Computed values

| Compound | Symmetry | System | Method | Result |
|---|---|---|---|---|
| SnPtSe₄ | P2/m, No. 10 | - | rev-vdW-DF2 | electronic density of states near the Fermi level (within about 0.2 eV) 0.095 states/eV per atom |
| Hf₂SnPtS₈ | P2/m, No. 10 | -1.6% uniaxial strain along [100] | PBE+D3(BJ) | longest Hf bond length in the first coordination shell 2.543 Å; average transverse strain 0.373 % |